YBi$_{5}$Ti$_{3}$MoO$_{18}$ in #1
functional: DFT-r2SCAN
calculated band gap: 2.15 eV

BeScAlTiO$_{6}$ in #19
functional: DFT-HSE06
calculated band gap: 5.15 eV